Calculated properties

MGGAC run on InTa₃Bi₅ (P6/mmm), biaxially strained by -3% in the (10-10) plane, cell otherwise fixed finished: density of states within about 0.2 eV of the Fermi level = 0.509 states/eV per atom
HSE06 run on La₄Ni₆Pt₂SiGe₇ (I-42m) finished: density of states within about 0.4 eV of the Fermi level = 0.438 states/eV per atom
r2SCAN run on CuSc₄MnSe₈ (R3m) finished: formation energy = -1.51 eV/atom
LDA+U run on VGeO₄ (Pmmn) finished: magnetic moment = 0.17 μB/atom
PBEsol run on Sc₂Sn₃N₄ (P-3m1) finished: formation energy = -0.69 eV/atom
PBEsol run on CdHgZn2S4 (I-42m) finished: electron effective mass = 0.11 m_e
r2SCAN run on NiSiP₂ (P-4m2), ordered variant in P-4m2 finished: volume = 16.6 Å³/atom
HSE06 run on Rh2Ga2Sn (P-3m1) finished: elastic constant C44 = 30.26 GPa, Poisson's ratio (Hill average) = 0.357, longitudinal speed of sound in a polycrystal = 4.833 km/s, transverse speed of sound in a polycrystal = 2.282 km/s, elastic Debye temperature = 298.4 K
LDA run on Cd₃Hg₂SSe₄ (R3m) (remark: doubtful: it includes the strain energy of another functional's geometry) finished: formation energy = -0.39 eV/atom
r2SCAN run on Mg₃ZnV₂O₈ (R-3m), +1.2% [0001] uniaxial strain finished: largest spin moment on one atom = 1.036 μB, energy relative to the unstrained cell = 1.042 meV/atom, uniaxial stress, positive in tension = 2.880 GPa
PBEsol run on MgIrSn₂ (Cmcm), +3% [001] uniaxial strain finished: volume = 20.4 Å³/atom
r2SCAN run on TiV2W (Immm) finished: longest distance from Ti to its first shell of neighbours = 3.098 Å
PBEsol run on Ag₂CuIn₂ (C2/m) (remark: doubtful) finished: density of states within about 0.2 eV of the Fermi level = 0.282 states/eV per atom
HSE12 run on YTa₃O₉ (Pnma) finished: calculated band gap = 4.69 eV
r2SCAN run on B19 TiAu (Pmma), uniaxially strained by +1.5% along [010], zero transverse strain finished: mean distance to the nearest neighbour = 2.841 Å, shortest distance from Au to its first shell of neighbours = 2.841 Å, longest distance from Au to its first shell of neighbours = 3.028 Å
rev-vdW-DF2 run on SnZr₃Se₆Te₂ (P3m1), under an applied pressure of 4.5 GPa finished: volume = 24.2 Å³/atom
HSE06+D3 run on GeF4 (C2/c) finished: electron effective mass = 0.73 m_e
r2SCAN+rVV10 run on Nb₂SnReSe₈ (Cm), +0.75% [010] uniaxial strain finished: energy relative to the unstrained cell = 0.431 meV/atom, uniaxial stress, positive in tension = 0.824 GPa
LMBJ run on SrSnO₃ (Imma), biaxially strained by -2% in the (100) plane finished: hole mass (harmonic mean over directions) = 1.868 m_e
PET-MAD-S 1.6 (machine-learned potential) run on Ag9Au (Pmmm) finished: shear modulus (Hill average) = 29.39 GPa, Young's modulus (Hill average) = 79.33 GPa, Poisson's ratio (Hill average) = 0.349, longitudinal speed of sound in a polycrystal = 3.385 km/s, transverse speed of sound in a polycrystal = 1.628 km/s, elastic Debye temperature = 209.9 K
MACE-MPA-0 (machine-learned potential) run on Li₂TaO₃ (Immm) finished: shear modulus (Hill average) = 93.88 GPa, Young's modulus (Hill average) = 234.4 GPa, Poisson's ratio (Hill average) = 0.248, longitudinal speed of sound in a polycrystal = 6.274 km/s, transverse speed of sound in a polycrystal = 3.630 km/s, elastic Debye temperature = 567.8 K
PBEsol run on UFeAl (P-62m) finished: calculated band gap = 0.00 eV
rVV10 run on C₂₆H₁₂Te₈ (P-1) finished: volume = 16.0 Å³/atom
SCAN run on LaCoZn₃ (Pm-3m), under an applied pressure of 5 GPa finished: magnetic moment = 0.19 μB/atom
HSE06 run on RbKZnS (F-43m) finished: calculated band gap = 2.61 eV
r2SCAN run on K2Au2SeS5 (C2) finished: formation energy = -0.55 eV/atom
r2SCAN run on K2AgMnBr6 (C2/m), spins alternating (110) planes finished: volume = 29.9 Å³/atom
TASK run on Sn₃CGe₂ (P-4m2), +1.5% [001] uniaxial strain finished: calculated band gap = 0.00 eV
MS1 run on ZrO₂ (Pca2₁), biaxially strained by +1.5% in the (010) plane finished: calculated band gap = 4.35 eV [measured: unstrained ZrO2 (phase not stated): band gap 5.8 eV (indirect)]
CHGNet 0.3.0 (machine-learned potential) run on BaHfTa2O8 (P-3m1) (remark: without LO-TO splitting) finished: highest zone-center phonon = 899 cm-1
PBEsol run on Cs₂Mg₂KTlTe₄ (Cm) finished: volume = 40.5 Å³/atom
MACE-MPA-0 (machine-learned potential) run on Sr₂AuAsO₆ (C2/m) (remark: without LO-TO splitting) finished: highest zone-center phonon = 641 cm-1